DFT results

r2SCAN+rVV10//rev-vdW-DF2 run on Al(CH3)Cl/Rh(211) (remark: the same calculation in rev-vdW-DF2 missed its lab check; some starts fell apart, so it may be short-lived; the slab's lower magnetic state isn't used) finished: energy of formation from Al(s), CH4(g), HCl(g) and H2(g) = -3.43 eV
DD-PBE0 run on a-In-Zn-O (In:Zn = 2:1) containing an F_i defect, at a site where it rests at charge -1 as a fluoride ion, with F bonded to In at 2.10 Å, Zn at 2.22 Å, In at 2.47 Å, Fermi level at the conduction band minimum, against ½F2 (remark: a learned potential made the glass; not checked against measurements; one site in one model; includes a lasting rearrangement of the glass) finished: formation energy in charge state -1 = -3.05 eV
DFT-r2SCAN run on interstitial N2 molecule in a-InGaZnO of composition In:Ga:Zn = 4:1:1, at a site beside a void where it rests at charge 0 as an N2 molecule, with N bonded to no metal, and N bonded to no metal, Fermi level at the conduction band minimum, against N2 gas (remark: a learned potential made the glass; not checked against measurements; without dispersion; one site in one model) finished: formation energy in charge state 0 = 1.38 eV
DFT-HSE06 run on interstitial O in amorphous In-Ga-Zn oxide (In:Ga:Zn = 2:1:1), at a site where it rests at charge 0 as a peroxide ion, with O bonded to Ga at 2.09 Å, In at 2.29 Å, and O bonded to In at 2.18 Å, In at 2.19 Å, Fermi level at the conduction band minimum, against ½O2 (remark: a learned potential made the glass; not checked against measurements, and a related check on crystals missed; one site in one model) finished: formation energy in charge state 0 = 0.87 eV, formation energy in charge state -2 = -0.72 eV